## rutile SnO2 in P42/mnm, Zr on Sn's site, charge 0, atom: Sn with 6 O at 2.05 to 2.07 Å, 3.7 Å from the defect
PBEsol ΔSCF on r2SCAN geometries results
remark: such values missed their lab check, which had only other elements
core-level Sn 3d binding-energy shift (relative to the perfect crystal): -0.01 eV